Simulation summary

Q: What does r²SCAN give for ordered Ba0.8Ca0.2O (I4/m)?
A: The average volume per atom is 19.8 Å³ per atom.

Task: estimate the PBEsol result for Ti2FeSi2 (P4/mbm).
Answer: average volume per atom 13.6 Å³ per atom